Computed values

crystal; space group; theory; result
Ni5ZnAl4; P4/mmm; r2SCAN; "interband ε2 (3 eV) 11; interband ε2 (5 eV) 8.9"
C20H10Cl2N2O2; P-1; r²SCAN+rVV10; "energy above hull 247 meV/atom; cohesive energy 5.56 eV/atom; density 1.78 g/cm³"
Sr2Ir3PtSn4; P-4m2; r2SCAN; "electrons per atom (filled shells, Ir 5d) 8.3; band centre from the Fermi level (filled shells, Ir 5d) -2.49 eV; electrons per atom (filled shells, Pt 5d) 9.1; band centre from the Fermi level (filled shells, Pt 5d) -3.55 eV; electrons per atom (filled shells, Sn 5s) 1.5; band centre from the Fermi level (filled shells, Sn 5s) -7.98 eV"
K2SiSeS2; C2/m; r²SCAN+rVV10; "field gradient Vzz (Si) -3.17 ×10²¹ V/m²; field gradient's asymmetry (Si) 0.71; field gradient Vzz (Se) 28.9 ×10²¹ V/m²; field gradient's asymmetry (Se) 0.17"